When Ni2AgIn [P-3m1] is calculated with PET-OMat-S (machine-learned potential), the B0 is 105 GPa.
When trigonal CsGeBiBr₆ [P312, #149] is calculated with PET-MAD-S 1.6 (machine-learned potential), the B0 is 15 GPa.
We ran SevenNet-l3i5 (machine-learned potential) on rhombohedral GaLuB₂O₆ [R-3, #148] and found that its B0 is 164 GPa.
When orthorhombic AgYSrSTe₂ [Cmcm, #63] is calculated with DFT (PBEsol), the B0 is 50 GPa.
When orthorhombic SnHfGe₂O₈ [Imm2, #44] is calculated with MACE-MPA-0 (machine-learned potential), the B0 is 185 GPa.
We ran PET-OMAD-S (machine-learned potential) on TiTaNb [I4mm] and found that its B0 is 134 GPa.
When MgZrN2 [R-3m] is calculated with PET-OMat-S (machine-learned potential), the B0 is 173 GPa.
When Mn3NiSn8 [P422] is calculated with MACE-MPA-0 (machine-learned potential) (remark: not the ground state), the B0 is 56 GPa.
When trigonal ordered MgSe₀.₅Te₀.₅ [P3m1, #156] is calculated with DFT (PBEsol), the B0 is 41 GPa.
When tetragonal Co₄Fe₅ [I4/mmm, #139] is calculated with EAM (force field), the B0 is 186 GPa.
We ran DFT (PBEsol) on BeCd4Se2S3 [C2] and found that its B0 is 63 GPa.
We ran rVV10 on monoclinic copper aluminum ditelluride [Pm, #6] and found that its B0 is 26 GPa.
We ran DFT (PBEsol) on rhombohedral InAu₂SbBi₂ [R3m, #160] and found that its B0 is 73 GPa.
We ran DFT (PBEsol) on Ba2LaAu [P4mm] and found that its B0 is 19 GPa.
When monoclinic Ga₁₀AgLa₂ [C2/m, #12] is calculated with DFT (PBEsol) (remark: doubtful: it relaxed to a cell whose proportions differ from the given one's by over 8%), the B0 is 77 GPa.
When triclinic RuFeSc₁₀ [P-1, #2] is calculated with PET-OMat-S (machine-learned potential), the B0 is 59 GPa.
We ran PET-OMAD-S (machine-learned potential) on tetragonal MoHf₄Ge₃ [I4/mcm, #140] and found that its B0 is 144 GPa.
When TiWP2 [P-3m1] is calculated with SevenNet-l3i5 (machine-learned potential), the B0 is 166 GPa.
We ran MACE-MPA-0 (machine-learned potential) on rhombohedral Al₂PtSr [R-3m, #166] and found that its B0 is 71 GPa.
We ran DFT (PBEsol) on monoclinic ordered Zn₀.₂₅Hg₀.₇₅Se [Cm, #8] and found that its B0 is 52 GPa.
When Ca2IrRhAl [Imm2] is calculated with r2SCAN meta-GGA, the B0 is 91 GPa.
When Mg2Rh3Si [Cmmm] is calculated with DFT (PBEsol), the B0 is 161 GPa.
When MnFe8Co3Ni4 [P4mm] is calculated with PET-OMat-S (machine-learned potential), the B0 is 134 GPa.
When tetragonal Bi₄Au₂Ba [P4₂/mnm, #136] is calculated with MACE-MPA-0 (machine-learned potential), the B0 is 49 GPa.
When K2Cd2STe2 [C2/m] is calculated with r2SCAN meta-GGA, the B0 is 20 GPa.
We ran SevenNet-l3i5 (machine-learned potential) on trigonal Cu₂RhSc₃ [P-3m1, #164] and found that its B0 is 107 GPa.
When orthorhombic Ag₇CuRh [Imm2, #44] is calculated with MACE-MPA-0 (machine-learned potential), the B0 is 97 GPa.
When β-yttrium disilicate is calculated with DFT (PBEsol), the B0 is 145 GPa. As measured, Y2Si2O7 (γ, P21/c) has a bulk modulus of 112 GPa (ceramic).
When tetragonal ZrCo₂Ge₂ [I4/mmm, #139] is calculated with DFT (PBEsol), the B0 is 179 GPa.
We ran SevenNet-l3i5 (machine-learned potential) on Sc3Hf2NbN6 [C2/m] and found that its B0 is 241 GPa.
When hexagonal Cu₂Ti [P6₃/mmc, #194] is calculated with DFT (PBEsol), the B0 is 149 GPa.
We ran MACE-MPA-0 (machine-learned potential) on trigonal VCrTlI₆ [P312, #149] and found that its B0 is 14 GPa.